Calculated properties

HSE06 gives a Li_Al center in gallium aluminum phosphide (GaAl₃P₄) (P4̄3m) (an ordered alloy) a nearest-neighbour distance d_NN of Li (neighbour: Ga), charge +4 of 2.45 Å, an off-centre displacement of the Li atom at charge +4 of 2.41 Å, a nearest-neighbour distance d_NN of Li (neighbour: P), charge 0 of 2.36 Å, an off-centre displacement of the Li atom at charge 0 of 0.02 Å, a nearest-neighbour distance d_NN of Li (neighbour: P), charge -2 of 2.38 Å and an off-centre displacement of the Li atom at charge -2 of 0.00 Å.